First-principles data

- wurtzite AlN, vanadium substitutional on aluminum, charge -1, spin 3/2, about C1 symmetry, nucleus: Al with 4 N at 1.83 to 1.91 Å, 3.11 Å from the atom with the most spin: r2SCAN on HSE06 geometries (remark: the isotropic part lacks core polarization) isotropic ²⁷Al hyperfine coupling a 6.22 MHz, axial ²⁷Al hyperfine coupling b (A∥ = a + 2b) -0.56 MHz
- α-Al2O3 (R-3c), chlorine substitutional on oxygen adjacent to a carbon substitutional on aluminum (ClO–CAl), charge +1, spin 1/2, about C1 symmetry, nucleus: Al with 6 O at 1.83 to 1.97 Å, 2.71 Å from the atom with the most spin: r2SCAN on HSE06 geometries (remark: the isotropic part lacks core polarization) isotropic ²⁷Al hyperfine coupling a 39.4 MHz, axial ²⁷Al hyperfine coupling b (A∥ = a + 2b) 2.46 MHz